First-principles data

Crystal	System	Functional	Remark	Baseline mean ICOHP per surviving Nb–Nb back bond, prior to modification, surface Nb that goes on to bond 1 added H [eV]	Mean ICOHP of the intact Nb–Nb back bonds after modification, for surface Nb bonded to 1 added H [eV]
Nb(110) slab, initially bare, with H surface coverage of 4.3 atoms per square nanometre	0.92 nm² surface cell	r2SCAN+rVV10	from a provisional projection	-2.13	-2.04